Relaxed structures from a DFT study of the reaction N (adatom) + Si (top layer) → N (top layer) + Si (adatom) (an adatom's exchange into the top layer) on clean Si0.5Ge0.5(001)-2×1, strained to the lattice of Si (−2.0%)

They can include metastable forms and reference structures, such as a clean host or a free molecule. Learned potentials proposed many of the starting structures, and made any amorphous part.

A slab (Ge55H32NSi57, net moment 1 μB), relaxed in r2SCAN+rVV10 with the first 64 atoms held:
145
Lattice="15.3748 0 0 0 15.3748 0 0 0 22.5" pbc="T T F"
H 1.922 0.803 6.033
H 5.766 0.766 6
H 9.609 0.803 6.033
H 13.453 0.766 6
H 1.922 3.04 6.033
H 9.609 3.04 6.033
H 5.766 3.078 6
H 13.453 3.078 6
H 1.922 4.647 6.033
H 5.766 4.647 6.033
H 9.609 4.61 6
H 13.453 4.61 6
H 1.922 6.884 6.033
H 5.766 6.884 6.033
H 9.609 6.921 6
H 13.453 6.921 6
H 1.922 8.453 6
H 5.766 8.453 6
H 9.609 8.453 6
H 13.453 8.491 6.033
H 13.453 10.728 6.033
H 1.922 10.765 6
H 5.766 10.765 6
H 9.609 10.765 6
H 1.922 12.335 6.033
H 5.766 12.335 6.033
H 9.609 12.297 6
H 13.453 12.335 6.033
H 1.922 14.571 6.033
H 5.766 14.571 6.033
H 9.609 14.609 6
H 13.453 14.571 6.033
Si 1.922 1.922 7.018
Ge 5.766 1.922 7.018
Si 9.609 1.922 7.018
Ge 13.453 1.922 7.018
Si 1.922 5.766 7.018
Si 5.766 5.766 7.018
Ge 9.609 5.766 7.018
Ge 13.453 5.766 7.018
Ge 1.922 9.609 7.018
Ge 5.766 9.609 7.018
Ge 9.609 9.609 7.018
Si 13.453 9.609 7.018
Si 1.922 13.453 7.018
Si 5.766 13.453 7.018
Ge 9.609 13.453 7.018
Si 13.453 13.453 7.018
Si 0 1.922 8.424
Ge 3.844 1.922 8.424
Si 7.687 1.922 8.424
Ge 11.531 1.922 8.424
Ge 0 5.766 8.424
Si 3.844 5.766 8.424
Ge 7.687 5.766 8.424
Ge 11.531 5.766 8.424
Ge 0 9.609 8.424
Si 3.844 9.609 8.424
Si 7.687 9.609 8.424
Si 11.531 9.609 8.424
Ge 0 13.453 8.424
Ge 3.844 13.453 8.424
Si 7.687 13.453 8.424
Si 11.531 13.453 8.424
Si 7.684 0.007 9.808
Si 15.304 0.034 9.828
Ge 7.643 3.805 9.812
Ge 15.36 3.809 9.828
Si 3.896 3.868 9.786
Si 11.599 3.851 9.816
Si 0.005 7.694 9.8
Ge 3.836 7.688 9.817
Ge 7.628 7.725 9.82
Ge 11.534 7.716 9.841
Ge 3.886 11.501 9.839
Si 7.723 11.52 9.794
Si 11.553 11.526 9.795
Si 15.353 11.526 9.834
Ge 3.838 0 9.877
Ge 11.535 15.348 9.875
Si 1.846 0.024 11.144
Ge 9.642 3.76 11.109
Si 1.882 7.715 11.144
Si 9.56 7.749 11.128
Si 1.908 11.509 11.119
Si 9.644 11.494 11.149
Si 9.567 0.006 11.209
Ge 1.988 3.81 11.154
Ge 5.796 0.002 11.326
Si 13.442 0.021 11.331
Ge 5.738 3.829 11.322
Si 13.465 3.801 11.26
Ge 5.73 7.701 11.349
Ge 13.513 7.747 11.265
Ge 5.849 11.517 11.303
Ge 13.444 11.526 11.317
Ge 9.395 5.771 12.38
Si 1.917 1.887 12.526
Ge 1.941 5.79 12.543
Si 1.91 9.626 12.469
Si 9.632 9.588 12.548
Ge 1.905 13.445 12.496
Si 9.599 13.42 12.481
Si 9.576 1.919 12.59
Si 13.403 1.966 12.721
Ge 13.689 5.744 12.655
Si 13.479 13.484 12.734
Ge 5.75 1.916 12.839
Ge 5.778 5.759 12.815
Ge 5.78 9.62 12.839
Si 13.464 9.588 12.797
Ge 5.798 13.436 12.812
Ge 11.484 5.917 13.546
Ge 0.031 1.87 14.038
Si 0.111 9.537 14.009
Si 3.686 9.7 14.028
Ge 11.457 13.329 14.026
Si 3.694 1.99 14.072
Si 7.834 9.498 14.095
Si 3.748 13.277 14.075
Si 7.844 13.536 14.075
Si 0.045 13.571 14.076
Ge 7.801 1.973 14.189
Ge 11.439 2.259 14.152
Ge 3.785 5.635 14.227
Ge 7.783 5.792 14.21
Si 0.149 5.922 14.169
Ge 11.443 9.41 14.153
Si 2.817 7.696 14.823
Si 8.708 11.517 14.836
Si 0.952 11.566 14.78
Ge 10.509 0.074 14.899
Si 0.977 3.876 14.859
Ge 2.858 15.31 14.885
Si 10.27 4.272 15.247
Si 10.34 7.428 15.234
N 11.031 5.821 15.461
Si 0.594 7.787 15.559
Si 8.239 15.36 15.551
Ge 0.473 0 15.692
Ge 3.233 3.734 15.75
Si 8.071 7.727 15.68
Ge 3.227 11.484 15.655
Ge 10.977 11.455 15.687
Ge 7.977 3.869 15.837

A slab (Ge55H32NSi57, net moment 1 μB), relaxed in r2SCAN+rVV10 with the first 64 atoms held:
145
Lattice="15.3748 0 0 0 15.3748 0 0 0 22.5" pbc="T T F"
H 1.922 0.803 6.033
H 5.766 0.766 6
H 9.609 0.803 6.033
H 13.453 0.766 6
H 1.922 3.04 6.033
H 9.609 3.04 6.033
H 5.766 3.078 6
H 13.453 3.078 6
H 1.922 4.647 6.033
H 5.766 4.647 6.033
H 9.609 4.61 6
H 13.453 4.61 6
H 1.922 6.884 6.033
H 5.766 6.884 6.033
H 9.609 6.921 6
H 13.453 6.921 6
H 1.922 8.453 6
H 5.766 8.453 6
H 9.609 8.453 6
H 13.453 8.491 6.033
H 13.453 10.728 6.033
H 1.922 10.765 6
H 5.766 10.765 6
H 9.609 10.765 6
H 1.922 12.335 6.033
H 5.766 12.335 6.033
H 9.609 12.297 6
H 13.453 12.335 6.033
H 1.922 14.571 6.033
H 5.766 14.571 6.033
H 9.609 14.609 6
H 13.453 14.571 6.033
Si 1.922 1.922 7.018
Ge 5.766 1.922 7.018
Si 9.609 1.922 7.018
Ge 13.453 1.922 7.018
Si 1.922 5.766 7.018
Si 5.766 5.766 7.018
Ge 9.609 5.766 7.018
Ge 13.453 5.766 7.018
Ge 1.922 9.609 7.018
Ge 5.766 9.609 7.018
Ge 9.609 9.609 7.018
Si 13.453 9.609 7.018
Si 1.922 13.453 7.018
Si 5.766 13.453 7.018
Ge 9.609 13.453 7.018
Si 13.453 13.453 7.018
Si 0 1.922 8.424
Ge 3.844 1.922 8.424
Si 7.687 1.922 8.424
Ge 11.531 1.922 8.424
Ge 0 5.766 8.424
Si 3.844 5.766 8.424
Ge 7.687 5.766 8.424
Ge 11.531 5.766 8.424
Ge 0 9.609 8.424
Si 3.844 9.609 8.424
Si 7.687 9.609 8.424
Si 11.531 9.609 8.424
Ge 0 13.453 8.424
Ge 3.844 13.453 8.424
Si 7.687 13.453 8.424
Si 11.531 13.453 8.424
Si 7.672 -0.001 9.795
Si 15.316 0.029 9.814
Ge 7.682 3.822 9.84
Ge 15.337 3.81 9.833
Si 3.882 3.862 9.774
Si 11.595 3.85 9.835
Ge 3.829 7.688 9.813
Ge 11.539 7.718 9.845
Si 15.349 7.685 9.817
Ge 3.873 11.508 9.827
Si 7.706 11.523 9.781
Si 11.545 11.526 9.79
Si 15.368 11.538 9.808
Ge 7.675 7.714 9.855
Ge 11.547 15.347 9.86
Ge 3.836 15.372 9.876
Si 1.847 0.026 11.146
Ge 1.977 3.809 11.141
Si 1.873 7.717 11.136
Si 1.905 11.518 11.113
Si 9.616 11.521 11.128
Ge 9.666 3.832 11.203
Si 9.611 7.755 11.205
Si 9.565 15.348 11.162
Si 13.464 0.002 11.301
Ge 5.733 3.81 11.286
Si 13.453 3.804 11.287
Ge 5.737 7.703 11.33
Ge 13.479 7.716 11.308
Ge 5.825 11.546 11.277
Ge 13.473 11.565 11.256
Ge 5.791 15.35 11.323
Si 1.918 1.893 12.521
Si 9.598 1.873 12.53
Ge 1.919 5.787 12.523
Si 1.899 9.632 12.454
Ge 1.9 13.447 12.5
Si 9.569 13.422 12.477
Ge 9.668 5.843 12.596
Si 9.621 9.634 12.557
Si 13.434 1.914 12.69
Ge 13.523 5.718 12.728
Si 13.498 9.658 12.702
Si 13.472 13.486 12.714
Ge 5.712 1.908 12.809
Ge 5.701 5.736 12.754
Ge 5.719 9.641 12.784
Ge 5.807 13.428 12.835
Ge 0.036 1.863 14.04
Si 0.096 9.555 13.977
Si 3.658 9.709 14.022
Si 7.752 9.76 14.039
Ge 11.53 9.794 14.044
Ge 11.451 13.275 13.998
Ge 7.774 1.728 14.12
Si 3.68 1.983 14.078
Ge 11.464 2.015 14.071
Ge 7.694 5.717 14.134
Si 0.1 5.905 14.101
Si 3.745 13.263 14.079
Si 7.865 13.469 14.081
Si 0.031 13.572 14.067
Ge 3.748 5.622 14.214
Ge 11.572 5.606 14.173
Si 0.952 3.886 14.843
Si 2.79 7.694 14.793
Si 0.936 11.57 14.775
Ge 2.85 15.294 14.882
Ge 10.524 15.317 14.865
Ge 8.79 3.74 14.996
Si 11.074 7.719 15.065
Si 8.309 7.774 15.096
Si 8.573 11.573 15.235
Si 0.561 7.768 15.495
Si 8.245 15.256 15.601
Si 11.081 3.789 15.69
Ge 3.207 11.48 15.664
Ge 0.469 15.369 15.688
Ge 3.209 3.73 15.751
Ge 11.019 11.544 15.768
N 9.694 7.731 15.971

A slab (Ge55H32NSi57, net moment 1 μB), relaxed in r2SCAN+rVV10 with the first 64 atoms held:
145
Lattice="15.3748 0 0 0 15.3748 0 0 0 22.5" pbc="T T F"
H 1.922 0.803 6.033
H 5.766 0.766 6
H 9.609 0.803 6.033
H 13.453 0.766 6
H 1.922 3.04 6.033
H 9.609 3.04 6.033
H 5.766 3.078 6
H 13.453 3.078 6
H 1.922 4.647 6.033
H 5.766 4.647 6.033
H 9.609 4.61 6
H 13.453 4.61 6
H 1.922 6.884 6.033
H 5.766 6.884 6.033
H 9.609 6.921 6
H 13.453 6.921 6
H 1.922 8.453 6
H 5.766 8.453 6
H 9.609 8.453 6
H 13.453 8.491 6.033
H 13.453 10.728 6.033
H 1.922 10.765 6
H 5.766 10.765 6
H 9.609 10.765 6
H 1.922 12.335 6.033
H 5.766 12.335 6.033
H 9.609 12.297 6
H 13.453 12.335 6.033
H 1.922 14.571 6.033
H 5.766 14.571 6.033
H 9.609 14.609 6
H 13.453 14.571 6.033
Si 1.922 1.922 7.018
Ge 5.766 1.922 7.018
Si 9.609 1.922 7.018
Ge 13.453 1.922 7.018
Si 1.922 5.766 7.018
Si 5.766 5.766 7.018
Ge 9.609 5.766 7.018
Ge 13.453 5.766 7.018
Ge 1.922 9.609 7.018
Ge 5.766 9.609 7.018
Ge 9.609 9.609 7.018
Si 13.453 9.609 7.018
Si 1.922 13.453 7.018
Si 5.766 13.453 7.018
Ge 9.609 13.453 7.018
Si 13.453 13.453 7.018
Si 0 1.922 8.424
Ge 3.844 1.922 8.424
Si 7.687 1.922 8.424
Ge 11.531 1.922 8.424
Ge 0 5.766 8.424
Si 3.844 5.766 8.424
Ge 7.687 5.766 8.424
Ge 11.531 5.766 8.424
Ge 0 9.609 8.424
Si 3.844 9.609 8.424
Si 7.687 9.609 8.424
Si 11.531 9.609 8.424
Ge 0 13.453 8.424
Ge 3.844 13.453 8.424
Si 7.687 13.453 8.424
Si 11.531 13.453 8.424
Si 7.657 0 9.79
Si 15.304 0.034 9.817
Ge 7.654 3.822 9.832
Si 11.588 3.848 9.822
Ge 15.325 3.818 9.842
Si 3.884 3.866 9.789
Ge 3.829 7.69 9.805
Ge 11.564 7.721 9.836
Si 15.37 7.696 9.808
Ge 3.893 11.497 9.843
Si 7.711 11.522 9.783
Si 11.561 11.53 9.782
Si 15.372 11.538 9.817
Ge 7.698 7.697 9.868
Ge 11.536 15.344 9.863
Ge 3.821 15.369 9.872
Si 1.834 0.026 11.146
Ge 1.967 3.816 11.147
Si 1.881 7.72 11.139
Si 1.915 11.513 11.12
Si 9.635 11.492 11.107
Ge 9.649 3.797 11.154
Si 9.656 7.68 11.207
Si 9.545 15.335 11.156
Si 13.446 0.041 11.31
Ge 5.731 3.814 11.324
Si 13.424 3.856 11.294
Ge 5.728 7.687 11.314
Ge 13.51 7.792 11.286
Ge 5.855 11.483 11.315
Ge 13.471 11.584 11.271
Ge 5.779 15.334 11.317
Si 1.883 1.895 12.518
Si 9.514 1.869 12.504
Ge 1.912 5.793 12.536
Si 1.912 9.629 12.466
Si 9.658 9.61 12.505
Ge 1.902 13.449 12.501
Si 9.587 13.4 12.454
Ge 9.645 5.73 12.603
Si 13.397 1.974 12.693
Ge 13.542 5.815 12.695
Si 13.476 9.697 12.747
Si 13.481 13.521 12.713
Ge 5.69 1.882 12.817
Ge 5.68 5.765 12.789
Ge 5.785 9.566 12.848
Ge 5.793 13.398 12.82
Ge 0.003 1.891 14.039
Ge 11.381 2.135 14.036
Si 0.098 9.572 13.988
Si 3.681 9.675 14.03
Si 7.859 13.341 14.048
Ge 11.449 13.394 13.99
Ge 7.755 1.741 14.104
Si 3.648 1.974 14.066
Ge 7.728 5.913 14.107
Si 0.087 5.957 14.118
Si 7.863 9.311 14.058
Ge 11.466 9.685 14.073
Si 3.743 13.256 14.089
Si 0.035 13.592 14.077
Ge 3.73 5.623 14.237
Ge 11.694 6.076 14.245
Ge 10.441 0.055 14.843
Si 0.922 3.92 14.834
Si 2.768 7.688 14.817
N 8.124 7.753 14.812
Si 0.947 11.586 14.776
Si 10.495 4.217 14.875
Si 8.775 11.321 14.879
Ge 2.836 15.288 14.885
Si 0.542 7.801 15.531
Si 8.192 15.223 15.565
Ge 0.454 0.018 15.692
Ge 3.173 3.72 15.746
Si 9.455 7.148 15.736
Ge 3.217 11.464 15.658
Ge 11.05 11.574 15.69
Si 11.639 7.963 15.759
Ge 8.558 4.864 16.244
